Simulation summary

single Co adatom on 1 ML pseudomorphic Ru/Mo(110) / transition-state theory on RPBE (remark: not checked against measurements; the adatom is partly embedded, or the surface buckles under it; probably depends on the cell's size; the added element's arrangement is assumed; the prefactor is assumed, and may be tenfold off) / rate per path of hopping in the easiest direction (25 °C) 200000 s⁻¹ / rate per path of hopping in the easiest direction (100 °C) 8.1e+06 s⁻¹ / rate per path of hopping in the easiest direction (250 °C) 5.9e+08 s⁻¹ / rate per path of hopping in the easiest direction (400 °C) 6.8e+09 s⁻¹